Computed values

With r²SCAN+rVV10, we obtain for W(CO)6 adsorbed on α-cristobalite SiO2(101) with 2.4 OSiMe3 and 2.4 OH per nm² (coverage 0.61 per nm², intact) (remark: not checked against measurements; one of several forms of this termination) an adsorption energy E<sub>ads</sub> (negative = exothermic) of -0.51 eV.

With transition-state theory on ωB97M-V//r²SCAN+rVV10, we obtain for the reaction N-H* + HfCp(OMe)3 → N-Hf(C5H5)(OMe)2* + MeOH (HfCp(OMe)3 = (cyclopentadienyl)trimethoxohafnium) at a full inhibitor layer of acetylacetone (enol) (bound by Hacac + NH2* → C5H7O2* + NH3; 3.4 per nm²) on non-crystalline Si<sub>3</sub>N<sub>4</sub> with 4.3 surface NH<sub>2</sub> and 4.3 surface NH per square nanometer (1.16 nm² cell, gas at 10 Pa) (remark: not checked against measurements; from a constrained structure, not a true saddle; its edge-sharing tetrahedra may be unusually reactive; one patch of a glass that a learned potential made; the slab has a lower form; with estimated vibrations) a log10 of the surface reaction rate constant relative to the adsorbed state, k in s⁻¹, T = 250 °C of -32.7.

Calculations on SiPh(OMe)3 adsorbed on bare W(110) (coverage 0.67 per nm², intact) with r²SCAN+rVV10 yield a total Bader charge summed over the adsorbate atoms, net of nuclear charge of -1.39 e and a change in work function on adsorption (ΔΦ) of -1.52 eV.

With DFT (PBEsol), we obtain for polar Pca2₁ ZrO<sub>2</sub> containing Lu on 6.25% of cation sites together with compensating O-site vacancies on 1.56% of O sites ((001) film at -2% biaxial strain, one quasi-random Zr30Lu2O63 cell, single domain, axis 1 the long one and 3 along the polarization as counted from fluorite) (remark: not checked against measurements) an e31 piezoelectric coefficient of -0.38 C m⁻², an e32 piezoelectric coefficient of -1.75 C m⁻², an e15 piezoelectric coefficient of 0.02 C m⁻² and an e24 piezoelectric coefficient of 0.89 C m⁻².

Calculations on P on a lattice site in Nb (Im-3m) with PBEsol + defect scattering theory yield a Δρ<sub>0</sub>/c in the dilute limit of 4.89 μΩ cm per at.%.

With HISS, we obtain for O-vacancy defect near the interface between GeO<sub>2</sub> and Ge(001) (4.9 Å into the amorphous GeO2 from interface 2, at a site bonded to 2 Ge) (remark: one site in one model; not converged with the cell's size; the same calculation in HSE06 missed its lab check) an effective correlation energy U_eff at charge state +1 of 0.26 eV and an effective correlation energy U_eff at charge state 0 of 1.24 eV.

Calculations on bare β-Ga2O3(010) with HSE06//r²SCAN+rVV10 (remark: the surface is metastable, as it has a lower form; a thin slab's edges, which may be those of its other face) yield a VBM energy with respect to the vacuum level of -7.19 eV and a conduction band minimum relative to the vacuum level of -4.09 eV.

With scalar-relativistic CCSD(T), we obtain for the Nb–Mo pair (neutral atoms, isolated) (lowest electronic state found, classical scattering by the repulsive part of the potential, by centre-of-mass energy) (remark: not checked against measurements; less sure, as one determinant describes the pair poorly) a σ<sub>MT</sub>(E = 100 eV) of 4.38 Å², a σ<sub>MT</sub>(E = 300 eV) of 2.98 Å², a σ<sub>MT</sub>(E = 1000 eV) of 1.73 Å² and a σ<sub>MT</sub>(E = 3000 eV) of 0.905 Å².

With ωB97X-D3(BJ), we obtain for the product complex of the gas-phase ligand exchange TiCpCl3 + AlH3 → TiHCpCl2 + AlH2Cl (singlet) a Ti–Cl distance (bond broken in the reaction) of 4.18 Å, a titanium-chlorine bond order from Mayer analysis for the bond that the reaction breaks of 0.00, an Al–H distance (bond broken in the reaction) of 3.37 Å, an aluminum-hydrogen bond order from Mayer analysis for the bond that the reaction breaks of 0.00, a titanium–hydrogen distance for the bond that the reaction forms of 1.64 Å and a titanium-hydrogen bond order from Mayer analysis for the bond that the reaction forms of 0.89.

Calculations on solid Mg(thd)2(tmeda) (molecular crystal, space group P21/c, 4 formula units per primitive cell, an ordered model of a disordered crystal) with rev-vdW-DF2 yield a crystal density of 1.063 g/cm3 and a unit cell dimension along the unique axis of 19.043 Å.

Calculations on NCS⁻(aq) (singlet; ligand, in any protonation state: thiocyanate) with B3LYP-D4/C-PCM with 12 explicit outer waters yield an average number of hydrogen bonds donated to outer-sphere water molecules of 0.0 and an average number of hydrogen bonds accepted from outer-sphere water molecules of 4.7.

With r2SCAN meta-GGA, we obtain for an O atom (neighbours Zn at 2.05 Å (which has 4 O), In at 2.14 Å (3 O), In at 2.20 Å (6 O), In at 2.36 Å (6 O); 4.83 Å from the defect) at an O vacancy holding one H (charge 0; as H on metal; the missing O was bonded to 4 Zn; nearest metals Zn at 1.7 Å, Zn at 1.8 Å, Zn at 2.3 Å, Zn at 3.2 Å and Zn at 3.4 Å) in amorphous In-Zn oxide (In:Zn = 1:2) (remark: a learned potential made the glass; this form is never the stable one in HSE06) a s-projected atomic spin population (PAW sphere) of 0.005 electrons and a p-electron spin moment of the atom within its PAW sphere of 0.076 electrons.

Calculations on an H atom (neighbours Zn at 1.75 Å (which has 2 O), In at 1.78 Å (4 O); nearest O at 2.52 and 2.56 Å) at an O vacancy holding one H (charge -1; as H on metal; the missing O was bonded to 1 Ga and 2 Zn; nearest metals Zn at 1.3 Å, Zn at 1.6 Å, Ga at 1.7 Å, In at 3.1 Å and Zn at 3.5 Å) in low-density amorphous InGaZnO<sub>4</sub> (5.24 g/cm³) with HSE06 on r²SCAN geometries (remark: such values missed their lab check, which had only other elements; a learned potential made the glass; metals trap two of the electrons, and in HSE06 such forms are almost never as stable as charge +1) yield a C_Q(²H) of 0.063 MHz and a η<sub>Q</sub> of 0.40.

Calculations on the short-circuited Mo(110)/Pca2_1-Hf<sub>0.5</sub>Zr<sub>0.5</sub>O<sub>2</sub>(001)/Mo(110) heterostructure (8 cation planes thick, ordered alloy, bcc Mo strained to fit the film, abrupt single-domain model, polarization counted from cubic fluorite, with 1/2 O added and 1/2 H added for each outermost cation at its top interface, polarized away from the top interface, at the interface that the polarization points toward) with r²SCAN+rVV10 (remark: not checked against measurements; the film reconstructed here) yield an interlayer spacing between the last cation layer of the film and the first electrode layer of 2.57 Å, an out-of-plane buckling of the electrode's atomic layer adjacent to the film of 0.31 Å, a Q<sub>Bader</sub>/A of the electrode's nearer half of 0.38 e/nm², an average net Bader charge of the outermost O in the film of -1.26 e and a max. height of film O above the film's terminating cation layer of 1.10 Å.

Calculations on the gas-phase dissociation SiF(OSiH3) → SiF + SiH3O with r²SCAN-D4//ωB97X-D3(BJ) (remark: not checked against measurements) yield a bond dissociation energy at 0 K of 5.45 eV.

Calculations on dichlorobis(cyclopentadienyl)hafnium adsorbed on AlN(0001) with 75% of the surface Al atoms bearing NH<sub>2</sub> and 25% bearing NH<sub>3</sub> (1.00 nm² cell) with r²SCAN+rVV10 (remark: the polar slab has an unscreened field) yield a μ<sub>cell</sub>(after adsorption) − μ<sub>cell</sub>(before adsorption), positive for the positive end outward of -0.28 e Å, a vibrational zero-point term in the adsorption energy of 0.01 eV and a harmonic adsorption entropy at 250 °C and 1 bar of -185 J/(mol K).